r2SCAN+rVV10 run on bilayer of GaSe-type GaInS2 (S-Ga-In-S from the bottom) on GaSe with its upper layer shifted 5/6 of the cell's long diagonal from AbbA AccA stacking, sites lettered from the bottom, anions in capitals, strained to a common lattice, AbbA BaaB is at 1/3 (remark: not checked against measurements) finished: energy relative to AbbA BaaB stacking = 44.94 meV per unit cell, interlayer spacing between the facing atomic planes = 3.606 Å, electrostatic potential step (vacuum above minus below) = -372.5 mV